Simulation summary

c-In$_{2}$O$_{3}$, O–H defect pair (O$_{i}$–H$_{i}$), charge 0, spin 1/2, about C1 symmetry, nucleus: In with 6 O at 2.13 to 2.26 Å, 2.5 Å from the atom with the most spin by DD-PBE0 on HSE06 geometries (remark: this charge is never the stable one) → indium-115 quadrupole coupling constant eQV_zz/h 162 MHz, atomic spin population (Voronoi partitioning) -0.004 electrons